| Formula | Space group | Functional | Volume [Å³/atom] |
|---|---|---|---|
| RbSbF₆ | #148 | r2SCAN meta-GGA | 16 |
| Ba₂PtCuP₂ | #187 | r2SCAN+rVV10 | 23 |
| KHSe | #160 | r2SCAN+rVV10 | 25 |
| HfSnO₃ | #160 | r2SCAN meta-GGA | 14 |